Simulation summary

Q: What does r²SCAN with semicore states give for an O atom (bonded to 1 In, 1 Ga and 2 Zn at 1.86 to 2.38 Å) in glassy InGaZnO4 (defect-free, quenched sample 7) (remark: such values missed their lab check; a learned potential made the glass)?
A: The quadrupole coupling C_Q of ¹⁷O is 3.85 MHz.